Pd8AgZn2, (010) film, about 10 Å thick (on the ordered crystal's own axes) / vdW-DF-cx / density of states N(E) averaged over approximately EF ± 0.2 eV: 1.050 states/eV per atom
B8 BaO, Lu_Ba, 6.25% Lu / GAM (remark: doubtful) / total spin moment ms of the cell: 0.937 μB
Y2MnNiO6 in C2/m, No. 12, neutral V_Y, 40-atom cell, from the pure elements / r2SCAN / formation enthalpy: 11.19 eV
Cd2SnPbAs2Sb2 in P1 / r2SCAN / calculated bandgap: 0.00 eV
Y5GaAl4 in P4/mmm, (101) surface, 10.5 Å film / r2SCAN / calculated bandgap: 0.00 eV
InAlPAs in Pmm2, No. 25, neutral V_Al (next to 4 As), 32-atom cell, from the pure elements / r2SCAN / formation enthalpy: 4.46 eV
Sr2Nb2O7 in Cmcm, No. 63 / r2SCAN / ΔEf: -3.25 eV per atom
Cs2KI3(10-10) slab in P-3m1, No. 164, 13.6 Å film / r2SCAN / calculated smallest valence-to-conduction band gap at the same k-point: 3.635 eV